Simulation summary

| Formula | Symmetry | Case | Method | Remark | Result |
|---|---|---|---|---|---|
| Ca₂Cr₂O₅ | Pbam | -1% biaxial strain in the (001) plane | GGA-PBEsol | not the ground state | atomic volume 11.3 Å3/atom |
| Fe2AsBr | P-6m2 | spins alternating (10-10) planes | LDA | - | DOS near EF (about ±0.4 eV) 0.665 states/eV per atom; maximum atom-resolved spin moment 2.716 μB |